Computed values

r2SCAN meta-GGA gives Sb migration by the vacancy mechanism in ZrN in Fm-3m (on Zr's site, paired with a vacancy of Zr) a net atomic charge of Sb from Bader analysis, lowest-energy state of 1.52 e, a μ(Sb) in the lowest-energy state of 0 Bohr magnetons, a ground-state relaxation volume of 2.9 Å³ and a closest Sb-N contact in the lowest-energy structure of 2.15 angstrom.
HSE06 hybrid DFT gives a Si_{Hf}-N_{O} pair in zircon-type HfSiO₄ (q = -2, S = 1/2, approximately C1 symmetry) a sum of Hf atomic spin populations of 0.01 electrons, a sum of N atomic spin populations of 0.06 electrons, a sum of O atomic spin populations of 0.28 electrons and a sum of Si atomic spin populations of 0.64 electrons.